## Sr2BN2F(001) surface (space group Pnma, orthorhombic), terminated by Sr over N, from the bulk band edges
hybrid DFT (HSE06) results
IP: 4.9 eV

## NiCr2Se4 (nickel chromium selenide) (space group C2/m, monoclinic), (20-1) slab, terminated by Se over Cr, from the bulk band edges
DFT (r2SCAN) results
IP: 5.3 eV

## C6H4Cl2CuN2S (space group P21/m), (001) surface, ending in 2 H over half a plane of C and C2H2, from the bulk band edges
hybrid DFT (HSE06) results
IP: 5.7 eV

## AgAuF4 (space group I4/mcm), (001) surface, ending in half a plane of Ag over 2 F, from the bulk band edges
hybrid DFT (HSE06) results
IP: 6.8 eV